Computed values

Task: estimate the r2SCAN+rVV10 result for the (0001) surface of AlGeSe (R-3m).
Answer: semilocal electron affinity 3.48 eV and semilocal ionisation energy 4.56 eV